First-principles data

SevenNet-l3i5 (machine-learned potential) run on CuGaHf (P-6m2, #187) finished: bulk modulus = 131 GPa
GGA-PBEsol run on IrMgRuSn (F-43m, #216) finished: bulk modulus = 188 GPa
PET-OMAD-S (machine-learned potential) run on Ge3MoSiW (Cm, #8) finished: bulk modulus = 185 GPa
PET-OMAD-S+D3(BJ) (machine-learned potential) run on Mg3STe2 (Cm, #8) finished: bulk modulus = 28 GPa
GGA-PBEsol run on Cd3Hg2SeTe4 (R3m, #160) finished: bulk modulus = 43 GPa
HSE run on Cl6GaIn2Na (R-3, #148) finished: bulk modulus = 17 GPa
GGA-PBEsol run on CrP2 (P63/mmc) finished: bulk modulus = 152 GPa
SevenNet-0 (machine-learned potential) run on AcAgHP (P4/nmm, #129) finished: bulk modulus = 80 GPa
GGA-PBEsol run on AgBa2O6Re (Fm-3m, #225) finished: bulk modulus = 107 GPa
GGA-PBEsol run on stannite CdCu2SiTe4 (I-42m, #121) finished: bulk modulus = 56 GPa
GGA-PBEsol run on LiNa3O6Sn2 (P1, #1) finished: bulk modulus = 61 GPa
GGA-PBEsol run on ScW5 (Cmmm, #65) finished: bulk modulus = 250 GPa